First-principles data

Ca5MgSe6 [C2/m] by r2SCAN+rVV10 shifted to the HSE06 gap => photon energy hν at the 1 per micron onset of direct absorption 3.95 eV, calculated onset energy in excess of the band gap Eg 0.87 eV, photon energy hν at the 10 per micron onset of direct absorption 4.13 eV, α_dir(589 nm) 0.00 per μm, ideal PCE at 0.5 μm absorber thickness (direct transitions only) 0.1 %
Tl4Zn3F10 [I4/mmm] by r2SCAN shifted to the HSE06 gap => photon energy hν at the 1 per micron onset of direct absorption 4.88 eV, calculated onset energy in excess of the band gap Eg 0.07 eV, photon energy hν at the 10 per micron onset of direct absorption 5.03 eV, α_dir(589 nm) 0.00 per μm, ideal PCE at 0.5 μm absorber thickness (direct transitions only) 0.0 %
K2Ti(BO3)2 [R-3m] by r2SCAN shifted to the HSE06 gap => photon energy hν at the 1 per micron onset of direct absorption 4.36 eV, calculated onset energy in excess of the band gap Eg 0.75 eV, photon energy hν at the 10 per micron onset of direct absorption 4.62 eV, α_dir(589 nm) 0.00 per μm, ideal PCE at 0.5 μm absorber thickness (direct transitions only) 0.0 %
Pb4(CO3)Cl6·H2O [P2_1/m] by r2SCAN shifted to the HSE06 gap+SOC => photon energy hν at the 1 per micron onset of direct absorption 4.09 eV, calculated onset energy in excess of the band gap Eg 0.11 eV, photon energy hν at the 10 per micron onset of direct absorption 4.40 eV, α_dir(589 nm) 0.00 per μm, ideal PCE at 0.5 μm absorber thickness (direct transitions only) 0.0 %